At the r2SCAN level, tetragonal Ni2DySi2 in I4/mmm shows an average volume per atom of 15 Å³ per atom.

According to r2SCAN, tetragonal PtNi4Y2As3 in P-4m2 has an average volume per atom of 16 Å³ per atom.

According to r2SCAN, monoclinic Cu4Y4Rb2S9 in C2/m has an average volume per atom of 22 Å³ per atom.

At the r2SCAN level, Sc2PdZn5 in Cmcm shows an average volume per atom of 17 Å³ per atom.

According to r2SCAN, tetragonal Pd9NbSc2 in P4/mmm has an average volume per atom of 16 Å³ per atom.

According to r2SCAN, orthorhombic Zn2Ag3La in Cmcm has an average volume per atom of 20 Å³ per atom.

According to r2SCAN, triclinic AgTl2LiF8 in P-1 has an average volume per atom of 14 Å³ per atom.

According to r2SCAN, trigonal V3TiC2As2 in P3m1 has an average volume per atom of 12 Å³ per atom.